Q: What does revPBE give for RbAlPBr (Cc)?
A: The theoretical lowest direct band-gap energy E_dir is 2.047 eV.

Task: estimate the MS2 result for LuInGa2O6 (P-3m1).
Answer: theoretical lowest direct band-gap energy E_dir 1.874 eV

Q: What does PBE0@PBE give for cubic LuCs3Br6 (Fm-3m) (at 0.5 GPa)?
A: The theoretical lowest direct band-gap energy E_dir is 6.037 eV.

Task: estimate the HSE06@PBE result for zinc-blende MgS.
Answer: theoretical lowest direct band-gap energy E_dir 4.498 eV

Q: What does PBE0@PBE give for a freestanding sheet of WSSe (+1.6% biaxial strain in its plane)?
A: The theoretical lowest direct band-gap energy E_dir is 2.754 eV.

Q: What does HSE give for trigonal ordered PbS0.5Te0.5 (P3m1)?
A: The theoretical lowest direct band-gap energy E_dir is 1.661 eV.

Q: What does r²SCAN give for rutile GeO2 (P42/mnm) (+1% biaxial strain in the (001) plane)?
A: The theoretical lowest direct band-gap energy E_dir is 2.172 eV.
When unstrained GeO2 (rutile, P42/mnm) is measured, the band gap is 4.68 eV.

Q: What does HSE06@PBE give for monoclinic ordered SbSBr0.25I0.75 (Pm) (+1% uniaxial strain along [001], other dimensions held) (remark: doubtful: the step to a band edge, which was taken from another method's bands, may not hold here)?
A: The theoretical lowest direct band-gap energy E_dir is 2.253 eV.

Task: estimate the PBE+D3(BJ) result for monoclinic ordered In0.5Al1.5O3 (Cm) (-1% biaxial strain in the (001) plane).
Answer: theoretical lowest direct band-gap energy E_dir 3.052 eV

Q: What does PBE0@PBE give for tetragonal ordered ZnS0.5Se0.5 (P-4m2) (+1.2% uniaxial strain along [001])?
A: The theoretical lowest direct band-gap energy E_dir is 3.219 eV.

Task: estimate the DFT-LDA result for InGaScAlO6 (R3) (+1% uniaxial strain along [0001]).
Answer: theoretical lowest direct band-gap energy E_dir 2.973 eV

Q: What does HSE06@PBE give for In2SeS (R3m) (-1.5% uniaxial strain along [0001])?
A: The theoretical lowest direct band-gap energy E_dir is 0.986 eV.